1. La$_{5}$RhS$_{4}$ (#139): r²SCAN+rVV10 reflectance (450 nm) 34 %, reflectance (550 nm) 22 %, reflectance (633 nm) 35 %, reflectance (650 nm) 39 %
2. Mg2PdPt9 (P4/mmm): r2SCAN permittivity at 633 nm (ε1) -16, permittivity at 633 nm (ε2) 23
3. Sc3Mn2IrGe3 (Amm2): r2SCAN nearest neighbours (Mn–Ge) 2.55 Å, nearest neighbours (Ir–Ge) 2.57 Å, nearest neighbours (Sc–Ge) 2.77 Å
4. VCr$_{2}$Mn$_{3}$ (#123): r2SCAN log moment slope with log volume 0.96, hydrostatic bulk modulus 92.3 GPa
5. Y3ScPd12 (P4/mmm): r2SCAN plasma frequency 4.44 eV, rms Fermi velocity 5.69 ×10⁵ m/s, resistivity times mean free path 16.4 ×10⁻¹⁶ Ω m²
6. AmO$_{2}$F$_{2}$ (#166): r²SCAN+rVV10 calculated least direct gap 2.03 eV, calculated band gap with spin-orbit coupling 1.73 eV
7. Ag$_{3}$NbO$_{4}$ (#31): r2SCAN r2SCAN gap without the coupling 1.47 eV
8. Mg$_{5}$Au$_{3}$In (#193): r2SCAN interband ε2 (0.5 eV) 152, interband ε2 (0.75 eV) 72, interband ε2 (1 eV) 55, interband ε2 (1.25 eV) 34, interband ε2 (1.5 eV) 25, interband ε2 (2 eV) 14